{"compound": "ordered Sc0.8Ga0.2N", "space_group": "No. 12", "method": "r2SCAN+rVV10", "hole eff. mass (directional harmonic avg.) [m_e]": 0.451}